Calculated properties

compound & symmetry & case & experiment & theory & remark & result \\
\hline
In4GaAl3As8 & I-4m2 & - & - & DFT-PBEsol & - & bulk modulus 63 GPa \\
ZrAl$_{2}$Si$_{2}$ & P$\bar{3}$m1, #164 & - & - & DFT (LDA) & - & volume 17.6 Å³/atom \\
Cd$_{2}$HgZn$_{3}$S$_{6}$ & P3m1, #156 & under biaxial strain of -1% in the (10$\bar{1}$0) plane & - & DFT (r2SCAN) & - & lowest optical phonon at the zone centre (negative if imaginary) 21.58 cm⁻¹ \\
CdHgS$_{2}$ & R3m, #160 & - & - & hybrid DFT (HSE06) & - & lowest optical phonon at the zone centre (negative if imaginary) 24.85 cm⁻¹ \\
Sr$_{2}$CaSbBr$_{2}$Cl & P4/mmm, #123 & - & - & HISS & doubtful: it includes the strain energy of another functional's geometry & energy of mixing from Sr2CaSbBr3 and Sr2CaSbCl3 in the P4/mmm structure 2.342 meV/atom \\
BaHOI & P6$_{3}$mc, #186 & under 1.5 GPa pressure & - & DFT (r2SCAN) & without LO-TO splitting & highest zone-center phonon 3727 cm-1 \\
LaPd$_{2}$Pt$_{2}$Ag & Imm2, #44 & - & - & DFT-PBEsol & - & volume 17.9 Å³/atom \\
KCdSbCl$_{6}$ & P312, #149 & - & - & optPBE-vdW & doubtful & hole mass (harmonic mean over directions) 3.552 m_e \\
Sr$_{2}$CaIn$_{3}$Bi$_{6}$ & C2/m, #12 & - & - & SOGGA11 & - & density of states within about 0.4 eV of the Fermi level 0.462 states/eV per atom \\
SbO$_{2}$F & Cc, #9 & - & - & HSE06+D3(BJ) & - & volume 12.2 Å³/atom \\
Nb$_{2}$CSe$_{2}$ & R$\bar{3}$m, #166 & - & - & r²SCAN+D3(BJ)+SOC & - & formation energy -0.93 eV/atom \\
Mn$_{4}$GaC & I422, #97 & - & - & hybrid DFT (HSE06) & not the ground state; doubtful & lowest optical phonon at the zone centre (negative if imaginary) -141.8 cm⁻¹ \\
La$_{3}$FeSb & P4mm, #99 & - & - & r²SCAN+rVV10 & - & formation energy -0.49 eV/atom \\
AuAs$_{3}$O$_{8}$ & C2/m, #12 & - & - & r²SCAN+rVV10 & - & electron effective mass 0.64 m_e \\
NbAl & Cmcm & - & - & DFT-PBEsol & - & formation energy -0.24 eV/atom \\
ScRhPd$_{2}$ & P4/mmm, #123 & - & - & r²SCAN+rVV10 & - & volume 15.2 Å³/atom \\
Mg2Cd3S4Se & R3m & +0.75% biaxial strain in the (10-10) plane & - & PBEsol+D3(BJ) & - & calculated band gap 0.99 eV \\
Fr$_{2}$Cs$_{3}$RbH$_{6}$ & Cm, #8 & - & - & DFT (r2SCAN) & - & formation energy -0.24 eV/atom \\
As$_{2}$O$_{3}$ & P31c, #159 & under 10 GPa pressure & As2O3 (claudetite, P21/c) at ambient pressure: size of the birefringence 0.14 (greatest minus least index) & DFT-PBEsol & doubtful: two programs disagree under PBEsol & birefringence (extraordinary less ordinary index) 0.157 \\
CsKSe & P4$_{2}$/mmc, #131 & - & - & DFT-PBEsol & - & bulk modulus 15 GPa \\
Mg$_{3}$Y$_{3}$RhSi$_{2}$ & P$\bar{6}$2m, #189 & - & - & DFT (r2SCAN) & - & volume 21.2 Å³/atom \\
Pd$_{3}$CuZn$_{2}$ & P4/mmm, #123 & - & - & DFT-PBEsol & - & lowest optical phonon at the zone centre (negative if imaginary) 102.7 cm⁻¹ \\
Au$_{2}$AgZn & P4/mmm, #123 & under 4 GPa pressure & - & DFT (r2SCAN) & - & lowest optical phonon at the zone centre (negative if imaginary) 64.36 cm⁻¹ \\
KLaSn$_{2}$O$_{6}$ & C2/m, #12 & - & - & DFT (r2SCAN) & - & formation energy -2.20 eV/atom \\
Cs$_{2}$SiAsP & Ima2, #46 & - & - & DFT (r2SCAN) & - & electron effective mass 0.57 m_e \\
Na$_{2}$TiWN$_{4}$ & I$\bar{4}$, #82 & - & - & DFT-PBEsol & - & bulk modulus 71 GPa \\
MnFe & P4/mmm & - & - & DFT-PBEsol & - & volume 10.1 Å³/atom \\
MoCo$_{3}$ & Pm$\bar{3}$m, #221 & - & - & DFT (r2SCAN) & - & magnetic moment 0.30 μB/atom \\
Ba$_{2}$SrCaTe$_{4}$ & Cmmm, #65 & - & - & DFT-PBEsol & - & hole mass (harmonic mean over directions) 0.324 m_e; shear modulus (Hill average) 19.80 GPa; Young's modulus (Hill average) 49.87 GPa; highest zone-centre vibration of the computed cell 154.8 cm⁻¹; energy of mixing from Ba3CaTe4 and Sr3CaTe4 in the Cmmm structure 27.4 meV/atom; Poisson's ratio (Hill average) 0.259 \\
RbLiZnO$_{2}$ & P3m1, #156 & - & - & TM & - & electron effective mass 0.29 m_e \\
LaIn$_{2}$ & Imma, #74 & - & - & DFT (r2SCAN) & doubtful: the average over energy may be far from the value at the Fermi level itself, and can even change the other way & density of states within about 0.4 eV of the Fermi level 0.634 states/eV per atom \\
VAu & P2$_{1}$/m, #11 & - & - & HSE12+SOC & - & volume 15.2 Å³/atom \\